We ran PBEsol on HSE06 geometries on the complex formed by the vacancy and a substitutional S atom (VSi–SSi) in diamond cubic silicon (charge +1, spin 1/2, about Cs symmetry, nucleus: Si with 4 Si at 2.35 to 2.36 Å, 5.92 Å from the atom with the most spin, mean of 2 alike) and found that its ∫(ρ↑ − ρ↓) dV over the atom's Voronoi cell is 0.017 electrons.